Calculated properties

## BeTe (beryllium telluride) (P4_2/mnm, tetragonal)
HSE06 results
calculated band gap: 2.67 eV
lab value: BeTe (F-43m): band gap = 2.8 eV (indirect)